otherwise hydrogen-covered silicon (001)-(2×1) surface with SB steps in the rebonded configuration, reaction SiHCl3(g) → SiCl3* + H* (dissociative adsorption) at the two atoms of the upper terrace's last dimer (bare Si and bare Si), lateral cell area of 4.73 nm² by r²SCAN+rVV10 -> transition-state interatomic distance of the Si–Si bond made in the reaction 3.13 Å, TS distance between the H and Si atoms that become bonded 1.73 Å, R(Si-H) in the transition-state geometry, bond broken 1.56 Å, lower bound on the imaginary mode frequency at the first-order saddle point 129 cm⁻¹